Simulation summary

## BiSbSe2Te (R3m, no. 160), two-dimensional crystal, 1 monolayer
HSE06@PBE results
remark: doubtful
IP: 5.35 eV

## CdMgSe2(110) slab (I-42d, no. 122), 4.2-Å-thick slab
GGA-PBEsol results
IP: 6.09 eV

## beta-Ga2O3 (C2/m), (100) surface, 6.1 Å film
PBE+D3 results
IP: 7.00 eV

## Al2B2As3Sb (Cm), (010) surface, 3.7 Å film
PBEsol+D3(BJ) results
IP: 5.23 eV

## lead carbonate, (010)-oriented slab, with a thickness of about 8 Å
HSE06@PBE results
IP: 7.96 eV

## GaInN2(010) slab (Pmc2_1, no. 26), 11.8-Å-thick slab
GGA-PBEsol results
IP: 5.19 eV

## rock-salt strontium oxide(001) slab, 10.3-Å-thick slab
GGA-PBEsol results
IP: 3.61 eV

## TaAlLi4O6(010) slab (Amm2, no. 38), 15.5-Å-thick slab
vdW-DF-C09 results
IP: 5.17 eV